* HgZn17PdTe18 [Pmn21], (100) surface: DFT-r2SCAN surface energy σ 0.3 J/m2